DFT results

We ran r2SCAN on In2RhEu (Cmcm) and found that its electrons per atom (filled shells, In 5s) is 1.0, its band centre from the Fermi level (filled shells, In 5s) is -5.93 eV, its electrons per atom (filled shells, In 5p) is 1.9 and its band centre from the Fermi level (filled shells, In 5p) is -2.70 eV.